Calculated properties

- ordered SrMo2Si1.5Ge0.5C (I4mm, no. 107): DFT-r2SCAN computed band gap 0.00 eV
- LaHfGe (Fmmm): HSE12s computed band gap 0.00 eV
- SnO2 (Pnma, no. 62): r2SCAN+rVV10 computed band gap 1.80 eV [experiment: SnO2 (phase not stated): band gap = 3.5 eV (before swift heavy ion irradiation)]
- KCs2P (Fm-3m): AM05 computed band gap 0.52 eV